First-principles data

| Formula | Space group | Case | Functional | Result |
|---|---|---|---|---|
| Ba2Cu2HfSe4S | Cm | - | HISS | calculated band-gap energy 1.20 eV |
| 1T-titanium disulfide | P-3m1 | +2% uniaxial strain along [11-20], other dimensions held | LDA | lowest optical phonon frequency at Γ (imaginary shown as negative) 181.3 cm^-1 |
| ordered Cd0.6Zn0.4Se0.4Te0.6 | Imm2 | +2% biaxial strain in the (010) plane, other dimensions held | PBEsol | lowest optical phonon frequency at Γ (imaginary shown as negative) 31.18 cm^-1 |
| Ga3AlPAs3 | Pmm2 | +1.5% uniaxial strain along [010] | LDA | strain energy 1.765 meV/atom; uniaxial tensile stress (negative in compression) 1.746 GPa |